[HSE12s] body-centered tetragonal Ga (100) surface, slab thickness = 11.2 Å (remark: doubtful: it includes the strain energy of another functional's geometry): γ_surf = 0.5 J/m2; vs lab value: Ga (Cmce): mean surface energy = 0.767 J/m² (283 to 293 K)
[PET-MAD-S 1.6 (machine-learned potential)] PtCa3Sr in Pm-3m, neutral strontium vacancy defect, 40-atom supercell, elemental reference states: defect formation energy = 0.7 eV
[r²SCAN] Mo2Ti3WC6 (100) surface in C2/m, slab thickness = 13.7 Å: workfunction = 4.0 eV
[r2SCAN+SOC] InPd3Ba2 in R-3m, neutral indium vacancy defect, 24-atom supercell: DOS near EF (about ±0.4 eV) = 0.468 states/eV per atom
[r²SCAN] C15 Co2Ta in Fd-3m, aluminum substituting for cobalt, 1/16 substitution: lattice parameter a = 6.773 Å, ⟨d⟩ from the doped site to its 6 NNs = 2.410 Å, ΔV/V (per-atom volumes) = 0.825 %
[r²SCAN] TiS in P63/mmc, carbon substituting for sulfur, 1/18 substitution: DOS near EF (about ±0.4 eV) = 0.634 states/eV per atom
[r²SCAN] ZnMg3C4N8 in C2: electron band mass = 0.74 m₀
[PBEsol+DMFT] Cu3Pd2Y2 (100) surface in C2/m, slab thickness = 8.9 Å: largest long-lived d-shell local moment in the paramagnetic state = 0.010 μB, largest equal-time local magnetic moment of any d shell = 0.637 μB, quasiparticle mass enhancement 1/Z = 1.001